Computed values

Calculations on the gas-phase dissociative electron attachment e⁻ + Si(O)HMe → SiHMe + O⁻ with ωB97M-V//ωB97X-D3(BJ) (remark: not checked against measurements) yield a 0 K thermochemical limit for the reaction of 4.93 eV.

With B2GP-PLYP-D3(BJ)//ωB97X-D3(BJ), we obtain for the gas-phase dissociative ionization e⁻ + InBr3(thf) → InBr3 + THF⁺ + 2 e⁻ (thf: tetrahydrofuran) (remark: not checked against measurements) a 0 K thermochemical limit for the reaction of 10.49 eV.

With HSE06 on r²SCAN geometries, we obtain for Si3Ge (P-4m2) with In on 12.5% of the Ge sites (1.5×10²¹ cm⁻³) (ordered alloy, periodic array of neutral dopants, at the undoped r2SCAN lattice, no spin-orbit coupling) (remark: not checked against measurements) an energy of the lowest VBM-derived level in the doped crystal relative to the undoped VBM of -0.879 eV, a weight of the lowest split VBM level in the spectral function of 12 %, a doping-induced shift of the second-lowest sublevel of the split valence band edge of 0.301 eV and a spectral weight carried by the second-lowest component of the split valence band maximum of 86 %.

Calculations on BaCd in Pm-3m (r²SCAN geometry) with r²SCAN + Boltzmann transport with a constant mean free path (remark: this method missed its lab check) yield an apparent Hall density at T = 295 K based on the magnitude of the average RH of 3.40 ×10²² cm⁻³ and a Hall mobility per nm of mean free path at 295 K of 1.16 cm²/(V s).

Calculations on an O atom (in CH3O3S; bonded to S, and to Hf of the surface; one of 2 alike) of the adsorbed product of the step OH* + MeSO3H → O3SMe* + H2O on hydroxylated monoclinic HfO2(-111), with 2.3 terminal OH and 2.3 bridging OH per nm² (coverage 0.76 per nm²) with r²SCAN on r²SCAN+rVV10 geometries (remark: the product may have lower forms) yield an O Bader charge (ground state) of -1.36 e, a final-state partial charge on O from Bader analysis, including the charge of the core hole of -0.78 e, an adsorbate Bader electron gain in the core-hole state (overstates charge transfer) of 0.17 and an initial-state O 1s CLS range over like atoms (max − min) of 0.14 eV.

Calculations on the gas-phase dissociation TaCl(NMe2) → Ta(NMe2) + Cl with r²SCAN-D4//ωB97X-D3(BJ) (remark: not checked against measurements; a ground state's spin is unsure) yield a 0 K bond dissociation energy of 5.18 eV.

With RPBE//r²SCAN+rVV10, we obtain for the reaction Ca* + F* + Al(CH3)3(g) → Ca(CH3)* + AlF(CH3)2(g) at a top Ca atom (originally bonded to 7 F) on CaF2(111) surface (1.52 nm^2 surface supercell) (remark: not checked against measurements) a ΔE of ligand uptake of 1.15 eV.

With r²SCAN+rVV10, we obtain for the polar Pca2₁ phase of Hf0.5Zr0.5O2 with 6.25 cat.% La and compensating vacancies on 1.56% of O sites ((001) film, -1% biaxial strain, Hf15Zr15La2O63 SQS cell, homogeneous polarization switching via the tetragonal phase) (remark: the tetragonal structure is distorted) a volume per cation at the transition state of 33.80 Å^3 and a calculated band gap (at the transition state) of 4.41 eV.

Calculations on an In atom (bonded to 4 O and 1 H; to 5 O without the defect; 2.14 Å from the defect) at an O vacancy holding two H (charge +2; as one H on metal and a hydroxyl; the missing O was bonded to 4 In; nearest metals In at 2.1 Å, In at 2.2 Å, In at 2.7 Å, In at 3.1 Å and In at 3.5 Å) in amorphous In-Zn mixed oxide with a molar In-to-Zn ratio of 2:1 with LAK on r²SCAN geometries (remark: such values missed their lab check, which had only other elements; a learned potential made the glass) yield a ¹¹⁵In NMR quadrupolar coupling parameter C_Q of -170 MHz.

With a collision-limit estimate on CCSD(T)//PBE0-D3(BJ) with Lindemann falloff, we obtain for the gas-phase reaction CH3CH(CH3)CHC(CH3)CH3 → CH3CHCHC(CH3)CH3 + CH3 (remark: not checked against measurements) a log10(k_max / s⁻¹) at 300 °C in 100 Pa N2, with k_max an upper bound on the rate constant of -8.3.

With DD-PBE0 on r²SCAN geometries, we obtain for an extra Al atom in organosilicate glass (SiCOH) with CH2 as a quarter of its bridges (charge +3, Fermi level at mid-gap, mean over cells' lowest sites) (remark: not checked against measurements; the glass is a bond-switching model) an insertion energy relative to an isolated Al atom of 1.51 eV.

With DFT-r2SCAN, we obtain for interstitial cobalt (Co_i) diffusion in MoP in P-6m2 (remark: not checked against measurements) a diffusion barrier along [001] of 1.97 eV, an upper bound on the 3D migration barrier of 3.37 eV and a dissolution energy of Co at the rate-limiting saddle point (reference: bulk cobalt) of 4.56 eV.

Calculations on P on N's site in wurtzite InN in P63mc (neutral, averaged over directions) with r²SCAN + T-matrix and Boltzmann transport (remark: this method missed its lab check) yield a κ_lat(300 K) at a defect concentration of 1×10¹⁷ cm⁻³ of 118 W m-1 K-1, a 300 K lattice thermal conductivity at a defect density of 1E18 cm-3 of 116 W m-1 K-1, a lattice thermal conductivity κl (300 K, 1e19 defects/cm³) of 106 W m-1 K-1, a lattice contribution to the thermal conductivity at room temperature with 1 × 10²⁰ defects per cm³ of 69.7 W m-1 K-1 and a lattice part of the thermal conductivity at room temperature with 1 × 10²¹ defects per cm³ of 29.9 W m-1 K-1.

With r²SCAN+rVV10, we obtain for polar orthorhombic (Pca21) ZrO2 with Ca on 3.12% of the cation sites and compensating vacancies on 1.56% of the O sites ((111) film at +2% biaxial strain, one quasi-random Zr31CaO63 cell, uniform polarization reversal through the tetragonal structure) a volume per cation at the transition state of 34.55 Å^3 and a calculated band gap (at the transition state) of 4.22 eV.

With scalar-relativistic CCSD(T), we obtain for a free pair of neutral tin and tantalum atoms (energies in the center-of-mass system, classical scattering by the repulsive branch of the lowest state identified) (remark: not checked against measurements; a point of its curve is missing; less sure, as one determinant describes the pair poorly) a momentum transfer cross-section σmt at a collision energy of 100 eV of 5.56 Å².

With r²SCAN+rVV10, we obtain for the reaction InMe3 → InMe2* + Me* (dissociative adsorption) on Cu(111) surface, no adsorbates or surface termination groups (periodic surface cell, 0.88 nm²) (remark: this method missed its lab check on barriers; no saddle was found) an Ea from the start of the path of 0.00 eV.